DFT results

| Formula | Space group | System | Method | Result |
|---|---|---|---|---|
| Sb2 Sc3 | R-3m, rhombohedral | constrained to the Sc3Bi2 lattice | r²SCAN-L | average DOS within approximately ±0.2 eV of the Fermi level 1.056 states/eV per atom |
| Sc2AgSn | Fm-3m | on the lattice of Y2AgSn | PBEsol | average DOS within approximately ±0.2 eV of the Fermi level 1.228 states/eV per atom; avg. Fermi velocity vF 1.833 10⁵ m/s |
| Ir1 Ta8 | I4/mmm, tetragonal | - | rev-vdW-DF2 | average DOS within approximately ±0.2 eV of the Fermi level 0.889 states/eV per atom |
| Ag2 Al3 Au1 Zr3 | P-62m, hexagonal | - | PBEsol | average DOS within approximately ±0.2 eV of the Fermi level 0.615 states/eV per atom; Voigt–Reuss–Hill shear modulus 46.40 GPa; Young's modulus E in the Hill approximation 124.0 GPa; second-order elastic constant C11 192.4 GPa; second-order elastic constant C12 86.16 GPa; second-order elastic constant C13 114.5 GPa |